Simulation summary

r²SCAN run on orthorhombic Mo1 Si6 W2 [C222], +1.6% biaxial strain in the (100) plane (remark: doubtful: the gap is so narrow that the bands may be crossed or inverted) finished: calculated smallest valence-to-conduction band gap at the same k-point = 0.553 eV
HSE06@PBE run on monoclinic Pt1 Se4 Zr1 [P2/c] finished: calculated smallest valence-to-conduction band gap at the same k-point = 0.863 eV
HSE run on tetragonal Br1 Ni2 Sb1 [P-4m2] finished: calculated smallest valence-to-conduction band gap at the same k-point = 1.143 eV
HSE06@PBE run on orthorhombic As1 Mg3 P1 [Pmm2], +3% biaxial strain in the (001) plane finished: calculated smallest valence-to-conduction band gap at the same k-point = 1.744 eV
PBEsol+D3(BJ) run on monoclinic ordered Ga0.75Al0.25P [Cm], -1% biaxial strain in the (010) plane finished: calculated smallest valence-to-conduction band gap at the same k-point = 1.706 eV
r2SCANh run on tetragonal O2 Sn1 [P42/nmc] finished: calculated smallest valence-to-conduction band gap at the same k-point = 2.526 eV; vs expt.: O2 Sn1 (P42/mnm): band gap = 3.47 eV (298 K)
HSE06@PBE run on orthorhombic B1 In1 N2 [Aem2] finished: calculated smallest valence-to-conduction band gap at the same k-point = 3.109 eV
r²SCAN run on β-SrCN2 finished: calculated smallest valence-to-conduction band gap at the same k-point = 4.514 eV